At the GW (G0W0@PBEsol) level, C8H2Cl4O4 (C2/m, No. 12) (at p = 6 GPa) shows a calculated band gap of 5.01 eV.

According to r²SCAN, MgCd2Zn2O5 (P1, No. 1) (under biaxial strain of -3% in the (001) plane) has a calculated band gap of 0.83 eV.